{"formula": "Si(111) with one F on each top Si atom", "case": "etch step (*Si)3Si• + NF3(g) → (*Si)3SiF + NF2(g) (the dangling bond taking F from NF3), A = 1.15 nm² per surface cell", "xc": "HSE06-D3(BJ)//r²SCAN+rVV10", "remark": "this method missed its lab check on barriers; semilocal DFT tends to lower or remove radicals' barriers", "activation barrier (from the adsorbed state) [eV]": 0.28, "transition-state energy (relative to the separated reactants) [eV]": 0.15, "reverse barrier (from the adsorbed products) [eV]": 3.32, "overall barrier (largest rise from any state to a later one, desorption included) [eV]": 0.28}